Calculated properties

We ran r2SCAN+rVV10 on HgBeO₂ (#4) and found that its volume is 12 Å³ per atom.
We ran r2SCAN+rVV10 on Nb₂PdSe₆ (#9) and found that its volume is 23 Å³ per atom.
When NaAlO₂ (sodium aluminum dioxide) (#62) is calculated with r2SCAN+rVV10, the volume is 11 Å³ per atom.
When Ruddlesden-Popper SrLa₂Al₂O₇ (#139) is calculated with r2SCAN, the volume is 12 Å³ per atom.
When TiGe (#62) is calculated with r2SCAN, the volume is 16 Å³ per atom.
We ran r2SCAN+U+rVV10 on Cu₉O₈(O₂) (#2) and found that its volume is 10 Å³ per atom.
We ran r2SCAN+rVV10 on Cs₃K(TeO₃)₂ (#150) and found that its volume is 23 Å³ per atom.
When WRe₃ON₇H₄ (#6) is calculated with r2SCAN+rVV10, the volume is 9 Å³ per atom.
We ran r2SCAN on Ti₂AuGa₅ (#123) and found that its volume is 16 Å³ per atom.
We ran r2SCAN on Ce₆NbO₁₂ (#148) and found that its volume is 15 Å³ per atom.
We ran r2SCAN on AcCu₂P₂ (#62) (nonmagnetic calculation) and found that its volume is 19 Å³ per atom.
When Dy₄O₅S (#164) is calculated with r2SCAN, the volume is 15 Å³ per atom.